Relaxed structures from a DFT study of N on O's site next to a vacancy of O in SnO (P4/nmm)

They can include metastable forms, forms that only their symmetry keeps from distorting, and reference structures, such as a clean host or a free molecule. Many lattices were held, and may come from another functional. Learned potentials proposed many of the starting structures, and made any amorphous part.

A supercell with the defect (1 N, 58 O and 60 Sn atoms, charge -1), relaxed in r2SCAN:
119
Lattice="-3.8079 -7.6159 9.8774 7.6159 3.8079 9.8774 -7.6159 11.4238 0" pbc="T T T"
Sn -6.572 8.627 1.128
Sn -2.859 4.747 1.168
Sn -0.99 -0.945 3.78
Sn -0.975 2.842 3.791
Sn -4.762 2.87 3.765
Sn -4.727 6.731 3.764
Sn -0.941 6.675 3.776
Sn -4.753 10.484 3.791
O -0.977 -2.857 4.926
O 0.926 -0.948 4.913
O -4.773 0.94 4.909
O 0.945 2.826 4.929
O -2.891 2.859 4.943
O -0.969 4.743 4.939
O -4.732 4.82 4.871
O -6.637 6.718 4.899
O -2.827 6.705 4.939
O -0.907 8.594 4.912
O -2.811 10.5 4.924
O -2.887 -0.961 4.97
O -0.993 0.954 4.968
O -4.734 8.612 4.972
O -4.766 12.351 4.961
Sn -2.863 -2.879 6.098
Sn 0.93 0.94 6.096
Sn -2.902 0.961 6.114
Sn 0.947 4.738 6.084
Sn -6.619 4.81 6.082
Sn -2.874 4.775 6.085
Sn -6.675 8.586 6.082
Sn -2.812 8.6 6.092
Sn -2.843 12.375 6.112
Sn -4.764 -0.996 8.738
Sn -0.979 -0.974 8.733
Sn -8.511 2.824 8.704
Sn -0.992 2.844 8.716
Sn 2.836 2.842 8.718
Sn -8.536 6.602 8.744
Sn -4.752 6.701 8.737
Sn -0.927 6.699 8.716
Sn 2.834 6.707 8.728
Sn -4.769 10.458 8.739
Sn -0.917 10.509 8.716
Sn -0.982 14.289 8.708
Sn -4.873 2.884 8.754
O -4.753 0.929 9.815
O -10.518 2.908 9.79
O -0.943 4.759 9.842
O 2.825 4.759 9.846
O -0.972 12.399 9.842
O -2.825 -4.834 9.876
O -4.724 -2.935 9.902
O -0.964 -2.887 9.864
O -6.593 -1.013 9.924
O -2.869 -0.983 9.907
O 0.924 -0.97 9.883
O -0.983 0.943 9.877
O 2.845 0.928 9.878
N -8.483 1.027 9.889
O 0.935 2.832 9.865
O -2.878 2.869 9.881
O 4.724 2.858 9.886
O -8.532 4.695 9.927
O -4.684 4.847 9.877
O 6.609 4.771 9.895
O -6.661 6.643 9.897
O -2.802 6.716 9.866
O 0.945 6.681 9.907
O 4.724 6.673 9.86
O -4.765 8.573 9.925
O -0.917 8.605 9.864
O 2.847 8.591 9.906
O -2.847 10.465 9.859
O 0.955 10.511 9.876
Sn -2.861 -6.712 11.024
Sn -2.847 -2.904 11.04
Sn 0.934 -2.89 11.044
Sn 0.933 0.938 11.025
Sn 4.777 0.947 11.018
Sn -6.662 1.019 11.038
Sn -2.892 0.962 11.017
Sn -6.607 4.637 11.02
Sn -2.822 4.777 11.02
Sn 0.946 4.756 11.014
Sn 4.721 4.767 11.024
Sn -2.816 8.586 11.032
Sn 0.969 8.623 11.033
Sn -0.95 -4.801 13.649
Sn -0.945 10.485 13.642
Sn -0.967 -0.969 13.654
Sn 2.857 -0.982 13.662
Sn 2.854 2.83 13.667
Sn -4.706 2.897 13.673
Sn -0.934 2.854 13.676
Sn -4.75 6.651 13.669
Sn -0.903 6.693 13.662
O -0.964 -2.884 14.789
O -2.861 -0.973 14.829
O 0.941 -0.981 14.796
O -0.958 0.933 14.817
O 2.856 0.915 14.815
O 0.957 2.83 14.836
O -0.9 4.783 14.805
O -6.674 6.643 14.818
O -2.808 6.681 14.794
O 0.996 6.695 14.845
O -4.762 8.539 14.834
O -0.908 8.594 14.827
O -2.857 10.443 14.812
O -2.81 2.895 14.861
O -4.715 4.798 14.877
Sn 0.936 -2.873 15.963
Sn 0.95 0.921 15.98
Sn -2.838 0.955 15.987
Sn -2.795 4.797 15.988
Sn 0.979 4.76 15.973
Sn -2.827 8.559 15.976
Sn 2.856 -0.98 18.607
Sn -0.895 2.952 18.628
